Simulation summary

[PBEsol ΔSCF on r2SCAN+rVV10 geometries] pristine CoSi₂(111) terminated by a complete Si–Co–Si triple layer, surface Si atom (bonded to 3 Co, and to N and Si of the adsorbate; 0.2 Å above the adsorbate-free surface's top heavy atom) beside reacted SiH3(NiPr2) (split into C6H16NSi (on Co and Si) and H (on Co and Si)), coverage 0.91 × 10¹⁴ cm⁻² (remark: its lab check passed, but had no case like this; other products may be lower): core-level Si 2p3/2 binding energy (from the Fermi level, calibrated to one measured line) = 99.58 eV, core-level Si 2p3/2 binding-energy shift (relative to the substrate's own line) = 0.00 eV
[LAK + Boltzmann transport] (110) surface of body-centered cubic tungsten with 7.9 carbon atoms per square nanometer randomly deposited and then annealed, averaged over 2 configurations, surface cell area 114 Å² (remark: the same calculation in r2SCAN missed its lab check): diffuseness 1 - p of electron scattering (share of drift momentum lost, 0 if specular) = 0.671, added resistivity times thickness per surface of a thick film (averaged over current directions) = 10.94 μΩ cm nm, added resistivity times thickness per surface of a thick film (current along [001]) = 14.65 μΩ cm nm, added resistivity times thickness per surface of a thick film (current along [1-10]) = 7.22 μΩ cm nm
[r2SCAN] hexagonal Ru (P6₃/mmc, #194), freestanding 0.64 nm (0001) film, number of atomic layers N = 3 (remark: not checked against measurements): excess energy over the bulk crystal (0 K) = 0.721 eV/atom, excess energy per nominal surface area (0 K) = 2.73 J/m²
[DD-PBE0] Cl interstitial in 1:1:4 (In:Ga:Zn) amorphous In-Ga-Zn oxide, at a site where it rests at charge -1 as a chloride ion, with Cl bonded to Zn at 2.50 Å, Zn at 2.83 Å, In at 2.84 Å, Fermi level at the conduction band minimum, against ½Cl2 (remark: a learned potential made the glass; not checked against measurements; one site in one model): formation energy (charge -1) = -1.51 eV